Computed values

Task: estimate the r2SCAN result for Ti2V2C3 (C2/m, No. 12) (under biaxial strain of -2.25% in the (001) plane).
Answer: density of states within about 0.2 eV of the Fermi energy 0.391 states/eV per atom, strain energy per atom 17.36 meV per atom and average in-plane normal stress (+ tensile, − compressive) -11.61 GPa

Task: estimate the OFR2 result for PdPb3 (Pmmn).
Answer: density of states within about 0.2 eV of the Fermi energy 0.447 states/eV per atom

Q: What does PBEsol give for PdNi3GeSi3 (R3, No. 146) (+1% uniaxial strain parallel to [11-20])?
A: The density of states within about 0.2 eV of the Fermi energy is 0.360 states/eV per atom, the strain energy per atom is 0.384 meV per atom and the applied uniaxial stress (σ > 0 for tension) is 1.024 GPa.

Task: estimate the r2SCAN-L result for germanium disulphide (GeS2) (P6_3/mmc, No. 194).
Answer: density of states within about 0.2 eV of the Fermi energy 0.409 states/eV per atom

Task: estimate the r2SCAN result for SrCu2Ga2 (P4/nmm).
Answer: density of states within about 0.2 eV of the Fermi energy 0.451 states/eV per atom

Q: What does r2SCAN give for CeRuBiO (P4/nmm) (remark: doubtful: the cell isn't fully relaxed)?
A: The density of states within about 0.2 eV of the Fermi energy is 0.488 states/eV per atom, the spin polarization around the Fermi energy is 26.70 % and the maximum spin magnetic moment on a single atom is 0.878 Bohr magnetons.

Q: What does AM05 give for LiScInAl (Pmmm, No. 47)?
A: The density of states within about 0.2 eV of the Fermi energy is 0.386 states/eV per atom and the Fermi velocity averaged over the Fermi surface is 6.140 10⁵ m/s.

Task: estimate the BLYP result for TaMn2P2 (I4/mmm, No. 139).
Answer: density of states within about 0.2 eV of the Fermi energy 0.974 states/eV per atom

Task: estimate the r2SCAN+SOC result for Sc4ZrN5 (I4/m, No. 87) (under biaxial strain of -1% in the (100) plane).
Answer: density of states within about 0.2 eV of the Fermi energy 0.140 states/eV per atom

Q: What does GAM give for Sc2Au2Zn3 (C2/m, No. 12)?
A: The density of states within about 0.2 eV of the Fermi energy is 0.567 states/eV per atom.

Task: estimate the LDA result for Ni3In2 (P-3m1).
Answer: density of states within about 0.2 eV of the Fermi energy 0.809 states/eV per atom

Task: estimate the TM result for PtNO2F6 (Cmmm, No. 65) (at p = 8 GPa).
Answer: density of states within about 0.2 eV of the Fermi energy 0.545 states/eV per atom, spin polarization around the Fermi energy -74.56 % and maximum spin magnetic moment on a single atom 0.450 Bohr magnetons

Q: What does PBEsol give for InMn2Rh3 (P4/mmm, No. 123) (ε = +1.6% along [001], all other strain components zero)?
A: The density of states within about 0.2 eV of the Fermi energy is 0.646 states/eV per atom, the spin polarization around the Fermi energy is 74.82 %, the maximum spin magnetic moment on a single atom is 3.441 Bohr magnetons, the MCA energy (positive for easy-axis anisotropy) is 0.101 meV per atom, the E_MCA/V (easy axis positive) is 1.118 MJ/m³ and the orbital contribution to the magnetic moment of the most magnetic element is 0.029 Bohr magnetons.

Task: estimate the optB88-vdW result for WGaP (C2, No. 5) (under biaxial strain of +4.5% in the (001) plane, other dimensions fixed).
Answer: density of states within about 0.2 eV of the Fermi energy 0.335 states/eV per atom

Task: estimate the optPBE-vdW result for Hf2RhNi3Al2 (P3m1, No. 156).
Answer: density of states within about 0.2 eV of the Fermi energy 0.601 states/eV per atom

Task: estimate the optB88-vdW result for rock-salt HgSe (Fm-3m) (at 1.5 GPa).
Answer: density of states within about 0.2 eV of the Fermi energy 0.553 states/eV per atom and Fermi velocity averaged over the Fermi surface 6.423 10⁵ m/s